Simulation summary

DFT-r2SCAN run on CaTiGeO5 (C2/c) finished: lattice constant a = 6.670 Å, lattice constant b = 8.882 Å, lattice constant c = 7.133 Å
r²SCAN+D3(BJ)-ATM run on ScInGaN3 (C2), Vac_In^{0} (site 1 of 2), calculated in a cell of 36 atoms finished: net spin moment of the cell = 2.913 μB, largest spin moment on one atom = 0.421 μB
DFT-r2SCAN run on Al5P2Sb3 (Imm2), P_Sb^{0} (site 1 of 2), relative to the pure elements, supercell of 30 atoms finished: defect formation energy = -0.81 eV
DFT-HSE06 run on magnesium pyrovanadate (C2/c), Cu_Mg, sublattice concentration 1/8 finished: calculated widest gap near the Fermi level = 3.885 eV, calculated gap between filled and empty levels = 3.885 eV, net spin moment of the cell = 1 μB, largest spin moment on one atom = 0.778 μB
DFT-PBEsol run on wurtzite zinc sulphide, Cr_Zn, with 12.5% chromium finished: net spin moment of the cell = 4 μB, largest spin moment on one atom = 3.271 μB
rVV10 run on WMo2S5Te (P3m1), W_Mo^{0} (next to 3 S and 3 Te), relative to the pure elements, supercell of 36 atoms finished: defect formation energy = 0.42 eV
DFT (LDA) run on IrAl3 (P6_3/mmc), Co_Al (11-fold site), with 1.85% cobalt finished: density of states within about 0.4 eV of the Fermi level = 0.187 states/eV per atom
r²SCAN+rVV10 run on LaMn3Ge2 (P6_3/mmc), Cu_Mn (7-fold site), with 4.17% copper finished: largest spin moment on one atom = 3.756 μB